DFT results

Sc4Ag3NaS8 (#164) by HSE06, on the structure from r2SCAN+rVV10, of the electrons alone, at long wavelengths -> refractive index n (HSE06) 2.668, birefringence at the HSE06 level 0.050
ZnCaCs2F6 (#225) by HSE06, on the structure from r2SCAN, of the electrons alone, at long wavelengths -> refractive index n (HSE06) 1.533, birefringence at the HSE06 level 0.000
Re2BaO8 (#82) by HSE06, on the structure from r2SCAN, of the electrons alone, at long wavelengths -> refractive index n (HSE06) 1.637, birefringence at the HSE06 level 0.032
Ruddlesden-Popper TiSr2O4 (#139) by HSE06, on the structure from r2SCAN, of the electrons alone, at long wavelengths -> refractive index n (HSE06) 2.053, birefringence at the HSE06 level 0.030
HfZnF6 (#149) by HSE06, on the structure from r2SCAN, of the electrons alone, at long wavelengths -> refractive index n (HSE06) 1.487, birefringence at the HSE06 level 0.024
PtRb2S2 (#71) by HSE06, on the structure from r2SCAN+rVV10, of the electrons alone -> refractive index n (HSE06) 2.182, birefringence at the HSE06 level 0.723
LuNaCs2F6 (#225) by HSE06, on the structure from r2SCAN, of the electrons alone, at long wavelengths -> refractive index n (HSE06) 1.479, birefringence at the HSE06 level 0.000
NiHgS2 (#14) by HSE06, on the structure from r2SCAN+rVV10, of the electrons alone, at long wavelengths -> refractive index n (HSE06) 3.076, birefringence at the HSE06 level 0.150
double perovskite YBa2SbO6 by HSE06, on the structure from r2SCAN+rVV10, of the electrons alone -> refractive index n (HSE06) 1.950, birefringence at the HSE06 level 0.000
RbB2F7 (#1) by HSE06, on the structure from r2SCAN, of the electrons alone -> refractive index n (HSE06) 1.311, birefringence at the HSE06 level 0.012
ScLiTe2 (#164) by HSE06, on the structure from r2SCAN+rVV10, of the electrons alone, at long wavelengths -> refractive index n (HSE06) 2.964, birefringence at the HSE06 level 0.338
CaSiF6 (#148) by HSE06, on the structure from r2SCAN, of the electrons alone -> refractive index n (HSE06) 1.356, birefringence at the HSE06 level 0.004
Zr2ZnNaF11 (#12) by HSE06, on the structure from r2SCAN, of the electrons alone, at long wavelengths -> refractive index n (HSE06) 1.459, birefringence at the HSE06 level 0.015
beta-SnS (#63) by HSE06, on the structure from r2SCAN+rVV10, of the electrons alone, at long wavelengths -> refractive index n (HSE06) 3.922, birefringence at the HSE06 level 0.901; vs expt.: SnS (orthorhombic): refractive index 3.6 (single crystal, infrared, extrapolated to zero wavelength, excluding lattice and free-carrier parts, infrared reflection)
ReBiCs2O6 (#146) by HSE06, on the structure from r2SCAN, of the electrons alone -> refractive index n (HSE06) 1.790, birefringence at the HSE06 level 0.086
monoclinic AlNa3F6 by HSE06, on the structure from r2SCAN+rVV10, of the electrons alone, at long wavelengths -> refractive index n (HSE06) 1.347, birefringence at the HSE06 level 0.001; vs expt.: refractive index 1.35 (at 5000 nm), size of the birefringence 0.001 (cryolite, single crystal, at 589 nm)